Computed values

formula  symmetry  functional  remark  E_form [eV atom⁻¹]
Re2SSeTe2  R3m, rhombohedral  r2SCAN+rVV10  doubtful: it includes the strain energy of another functional's geometry  0.0